Calculated properties

With a calculation of masses (PBEsol's bands fitted to HSE06's, with spin-orbit coupling), we obtain for Sr₃PbS₄ (space group I4/mmm, No. 139) (carriers: both) a least vertical distance from the electrons' band to the next, near its edge, in HSE06 of 1.25 eV, a mean hole mass in HSE06 of 0.26 mₑ, a hole mass in HSE06, in the lightest direction of 0.17 mₑ, a hole mass in HSE06, in the heaviest direction of 17.07 mₑ, a density-of-states mass of the holes in HSE06 of 0.82 mₑ and an assured density-of-states mass of the holes in HSE06 of 0.82 mₑ.
Calculations on zirconium monogermanide (space group Cmcm, No. 63) with DFT-r2SCAN yield a density of 7.25 g/cm³, an energy above competing phases of 12 meV/atom, a cohesive energy of 5.65 eV/atom and a states at Fermi level of 0.29 per eV per atom.